Within Boltzmann transport at a constant relaxation time (r2SCAN's bands fitted to HSE06's, with spin-orbit coupling), AuK5I4 in #139 (temperature: 300, bands: hse06, doping: 19) is found to have a Seebeck coefficient with 10¹⁹ electrons per cm³ at 300 K from the bands alone of -327 μV/K, a conductivity mass with 10¹⁹ electrons per cm³ at 300 K of 0.65 mₑ, a complexity factor with 10¹⁹ electrons per cm³ at 300 K of 2.7, a peak power factor with electrons at 300 K for 10 fs of 7.9 μW/(cm K²), a peak power factor with electrons at 300 K for 10 fs along the best axis of 11.8 μW/(cm K²) and a ratio of the best axis's peak power factor with electrons at 300 K to the worst axis's at that doping of 1000. Sc2YN3 in #164 (temperature: 300, bands: hse06, doping: 19) was studied in Boltzmann transport at a constant relaxation time (r2SCAN's bands fitted to HSE06's, with spin-orbit coupling), where its Seebeck coefficient with 10¹⁹ electrons per cm³ at 300 K from the bands alone equals -255 μV/K, its conductivity mass with 10¹⁹ electrons per cm³ at 300 K equals 0.25 mₑ, its complexity factor with 10¹⁹ electrons per cm³ at 300 K equals 4.7, its peak power factor with electrons at 300 K for 10 fs equals 9.9 μW/(cm K²), its peak power factor with electrons at 300 K for 10 fs along the best axis equals 10.1 μW/(cm K²) and its ratio of the best axis's peak power factor with electrons at 300 K to the worst axis's at that doping equals 1.0. Zn2Ge2AsP3 in C2 (temperature: 300, bands: hse06, doping: 19) was studied in Boltzmann transport at a constant relaxation time (r2SCAN's bands fitted to HSE06's, with spin-orbit coupling), where its Seebeck coefficient with 10¹⁹ electrons per cm³ at 300 K from the bands alone equals -321 μV/K, its conductivity mass with 10¹⁹ electrons per cm³ at 300 K equals 0.39 mₑ, its complexity factor with 10¹⁹ electrons per cm³ at 300 K equals 5.5, its peak power factor with electrons at 300 K for 10 fs equals 19.3 μW/(cm K²), its peak power factor with electrons at 300 K for 10 fs along the best axis equals 20.2 μW/(cm K²) and its ratio of the best axis's peak power factor with electrons at 300 K to the worst axis's at that doping equals 1.0. Within Boltzmann transport at a constant relaxation time (r2SCAN's bands fitted to HSE06's, with spin-orbit coupling), ilmenite-type VCuO3 in #148 (temperature: 300, bands: hse06, doping: 19) is found to have a Seebeck coefficient with 10¹⁹ electrons per cm³ at 300 K from the bands alone of -544 μV/K, a conductivity mass with 10¹⁹ electrons per cm³ at 300 K of 2.26 mₑ, a complexity factor with 10¹⁹ electrons per cm³ at 300 K of 5.3, a peak power factor with electrons at 300 K for 10 fs of 29.7 μW/(cm K²), a peak power factor with electrons at 300 K for 10 fs along the best axis of 38.1 μW/(cm K²) and a ratio of the best axis's peak power factor with electrons at 300 K to the worst axis's at that doping of 3.0.